Calculated properties

Compound & Symmetry & Functional & Result \\
\hline
C$_{13}$H$_{22}$O$_{2}$ & No. 9 & HSE06 hybrid DFT & theoretical least direct gap 4.96 eV; theoretical band gap with spin-orbit coupling 4.96 eV \\
ZrCuSi2 & I4/mmm & r2SCAN meta-GGA & unscreened plasma energy of free electrons 4.27 eV; least unscreened plasma energy over polarisations 2.89 eV; lowest plasmon 18.00 eV; sunlight absorbed by an opaque piece 43 %; daylight through a 10 nm film 21 %; width of hyperbolic range 0.00 eV \\
MgZn2-type Ru$_{2}$Zr & - & r2SCAN meta-GGA & shear modulus 67.5 GPa; Young's modulus 185 GPa; Poisson ratio 0.37; density 9.93 g/cm³; hydrostatic bulk modulus 233 GPa; universal anisotropy index 0.17 \\
Sm3ReO7 & Amm2 & r2SCAN meta-GGA & electron mass (along c) 2.1 m_e \\
Cu$_{4}$O$_{8}$Sr$_{2}$Y & No. 65 & r2SCAN meta-GGA & formation energy -1.91 eV per atom \\
C$_{14}$H$_{14}$BrFO & No. 1 & r2SCAN+rVV10 & distance to the next valence band 0.07 eV \\
BiIn$_{2}$Y$_{5}$ & No. 140 & r2SCAN meta-GGA & elastic constant (C11) 107 GPa; elastic constant (C12) 24.1 GPa; elastic constant (C13) 50.0 GPa; elastic constant (C33) 64.0 GPa; elastic constant (C44) 44.7 GPa; elastic constant (C66) 27.2 GPa \\
Cs$_{3}$Pu$_{3}$S$_{8}$Sb & No. 166 & r2SCAN+rVV10 & states at Fermi level with spin-orbit coupling 0.74 per eV per atom \\